Simulation summary

Calculations on LiScSn [P4/nmm] with the relaxation of a second structure type (r2SCAN) yield a DFT energy gap in the C1_b (MgAgAs-type) structure of 0.87 eV.
With the relaxation of a second structure type (r2SCAN+rVV10), we obtain for RbAuTe [P6₃/mmc, no. 194] a DFT energy gap in the C1_b (MgAgAs-type) structure of 0.00 eV.